DFT results

## Cl-terminated m-HfO₂(-111) (9.2 Cl nm⁻²), reaction HfH2* + Cl* + H2(g) → HfH3* + HCl(g) at a top Hf atom (originally bonded to 4 O and 3 Cl), lateral cell area of 1.31 nm²
RPBE//r2SCAN+rVV10 results
remark: not checked against measurements; includes the strain of a crowded layer; may include a rearrangement of the surface
reaction energy of the ligand's uptake: 0.44 eV